trigonal Ti$_{2}$ReMoS$_{8}$ in P3m1, trigonal; PBE+D3(BJ); formation energy from the elements: -1.0 eV atom⁻¹
tetragonal LiCuF$_{2}$ in P4/mmm, tetragonal; rSCAN; computed E$_{g}$: 0.0 eV
rhombohedral K$_{4}$CdP$_{2}$ in R$\bar{3}$m, rhombohedral, -0.8% uniaxial strain along [11-20]; SevenNet-l3i5 (machine-learned potential); V/N: 37 A^3/atom
monoclinic SnGe$_{2}$SiO$_{8}$ in Pm, monoclinic, -1.5% uniaxial strain along [010]; GGA-PBEsol; lattice parameter a: 4.461 Å; b: 2.879 Å; c: 9.006 Å; ρ: 6.031 g/cm^3; average nearest-neighbor distance: 1.861 Å; minimum first-shell distance around Si: 1.779 Å
2H-SnS$_{2}$ in P$\bar{3}$m1, trigonal; optB88-vdW; V/N: 23 A^3/atom
SnSi2GeO8 in C2, +3.6% uniaxial strain along [010], other dimensions held; PET-OMat-S (machine-learned potential); lowest zone-centre optic mode frequency (negative when imaginary): 70.42 cm⁻¹
orthorhombic BaSrHfZrO$_{6}$ in Pmmm, orthorhombic; HSE06@PBE; computed E$_{g}$: 5.3 eV
hexagonal MgS in P6$_{3}$mc, hexagonal; GGA-PBEsol; formation energy from the elements: -1.4 eV atom⁻¹; vs experimental value: MgS (Fm-3m): formation enthalpy = -347 kJ/mol, or -1.8 eV/atom (298 K)
trigonal NbSi$_{5}$C$_{3}$Ge$_{3}$ in P3m1, trigonal; r²SCAN; N(E) within ~0.4 eV of E$_{F}$: 0.257 states/eV per atom
trigonal Au$_{2}$PbSnO$_{4}$ in P$\bar{3}$m1, trigonal; GGA-PBEsol; N(E) within ~0.2 eV of E$_{F}$: 0.362 states/eV per atom
trigonal HgTe in P3$_{2}$21, trigonal, +1% biaxial strain in the (0001) plane; r²SCAN; lowest zone-centre optic mode frequency (negative when imaginary): 21.87 cm⁻¹
monoclinic LiMgHBr$_{2}$ in P2/m, monoclinic; MACE-MPA-0 (machine-learned potential); lowest zone-centre optic mode frequency (negative when imaginary): -83.69 cm⁻¹